Computed values

| crystal | space group | system | theory | share of the heat-carrying phonons' scattering that is by four-phonon collisions at 300 K by the Boltzmann equation in r2SCAN [%] | free path beyond which half of the heat is carried at 300 K by the Boltzmann equation in r2SCAN [nm] |
|---|---|---|---|---|---|
| Mg31ZnO32 (magnesium zinc oxide) | Pm-3m | temperature: 300 | DFT-r2SCAN | 5.0 | 219.9 |
| VSi2N4 | P6_3/mmc | temperature: 300 | r2SCAN+rVV10 | 1.3 | 105.9 |